BaCu (space group R$\bar{3}$m), strontium substitutional on barium (SrBa), 1 in 14
functional: HSE06
substitution energy: 0.00 eV

VNbO4 (space group P-421m), (100) surface, 7.0 Å film
functional: vdW-DF
ionization potential: 5.19 eV

CuGa$_5$Te$_8$ (space group P$\bar{4}$2m), neutral copper antisite on the gallium site (CuGa) (site 1 of 2), 28-atom cell, from the pure elements
functional: r²SCAN
formation energy: 0.91 eV

hcp Ag (space group P63/mmc), Zr substituting for Ag, 1 in 36
functional: MACE-MPA-0 (machine-learned potential)
substitution energy: 0.26 eV

Mg2YAu (space group Cmcm)
functional: GGA-PBEsol
bulk modulus: 65 GPa

ZrTiGeSi$_3$ (100) surface (space group C2), 4.3 Å film
functional: r²SCAN
mean distance to the nearest neighbour: 2.484 Å
distance between the film's outermost nuclei: 2.399 Å
shortest distance between two atoms: 2.411 Å

NbAu$_4$ (110) surface (space group I4/m), 13.5 Å film
functional: WC
work function: 5.06 eV

Ag$_2$HgSnS$_3$Te (space group Cm)
functional: SevenNet-l3i5+D3(BJ) (machine-learned potential)
remark: without LO-TO splitting
highest zone-center phonon: 320 cm-1

Ba$_5$Ga$_5$Sn (space group P$\bar{6}$m2)
functional: MVS
density of states within about 0.4 eV of the Fermi level: 0.336 states/eV per atom

Ba$_3$Hf$_2$MnO$_9$ (space group P$\bar{3}$m1), neutral copper in an interstitial position ($\mathrm{Cu_{i}}$), 30-atom cell, from the pure elements
functional: r²SCAN
remark: doubtful: it includes the strain energy of another functional's geometry
formation energy: 4.33 eV

CsCeCdSe$_3$ (space group Cmcm)
functional: B3LYP
largest spin moment on one atom: 0.995 μB

Ga$_2$BN$_3$ (space group Imm2)
functional: LDA
calculated band gap: 2.77 eV

Y$_4$Ge$_2$N (space group I4/mmm)
functional: r2SCAN+rVV10
volume: 22.6 Å³/atom

Ag$_8$In$_2$Sn (110) surface (space group C2/m), 8.1 Å film
functional: GGA-PBEsol
work function: 4.25 eV

TaMn$_2$B$_4$ (space group Immm), gallium substitutional on boron (GaB) (3-fold site), 1 in 20
functional: GGA-PBEsol
density of states within about 0.4 eV of the Fermi level: 0.392 states/eV per atom
net spin moment of the cell: 18.61 μB
largest spin moment on one atom: 1.942 μB

MgAg$_2$GeS$_4$ (100) surface (space group I$\bar{4}$), 8.5 Å film
functional: HSE06
mean distance to the nearest neighbour: 2.287 Å
distance between the film's outermost nuclei: 8.911 Å
shortest distance between two atoms: 2.144 Å

BaCa$_2$Mg (space group P4/mmm), zinc substitutional on magnesium (ZnMg), 1 in 8
functional: HSE06
substitution energy: -0.13 eV

Hf3Zr2S2Se8, P substituting for Se (site 4 of 8) in a sheet, 6.25% P
functional: r²SCAN
height between the outermost atoms: 3.251 Å
mean distance from the doped site to its 3 nearest neighbours: 2.546 Å
change in area per atom: -0.969 %

U$_3$WN$_8$ (space group Pm$\bar{3}$m)
functional: TM
remark: doubtful
hole mass (harmonic mean over directions): 1.472 m_e

VCr$_2$Mn (space group I4/mmm), cadmium substitutional on manganese ($\mathrm{Cd_{Mn}}$), 1 in 8
functional: MACE-MPA-0 (machine-learned potential)
substitution energy: 2.91 eV

GaAlP2 (space group P21/m), neutral P vacancy (next to 1 Al, 2 Ga and 1 P), 32-atom cell, from the pure elements
functional: r²SCAN
formation energy: 2.88 eV

γ-magnesium orthosilicate, bismuth substitutional on magnesium (BiMg), 25% Bi
functional: DD-r2SCANH
calculated gap between filled and empty levels: 2.846 eV
net spin moment of the cell: 1 μB
largest spin moment on one atom: 0.365 μB

Cu$_2$CdSiS$_3$Se (space group Cm), arsenic substitutional on sulfur (AsS) (site 1 of 2), 1 in 12
functional: r2SCAN+D3(BJ)-ATM+SOC
substitution energy: 1.90 eV

Zr3PdNiCuAl3 (space group P-6), neutral Zr interstitial, 27-atom cell
functional: r²SCAN
density of states within about 0.4 eV of the Fermi level: 0.552 states/eV per atom